crystal & symmetry & case & method & remark & result \\
\hline
Bi3SbTe6 & R-3m & Mo(i), chemically ordered alloy & r2SCAN+rVV10 & - & Bader charge of the Mo atom in charge state +3 0.92 e \\
ordered Mg0.5Zn0.5O & Pmc21 & Mo(i), chemically ordered alloy & r²SCAN & this charge state isn't settled & Bader charge of the Mo atom in charge state +5 2.43 e; Bader charge of the Mo atom in charge state +3 1.99 e; Bader charge of the Mo atom in charge state +2 1.72 e \\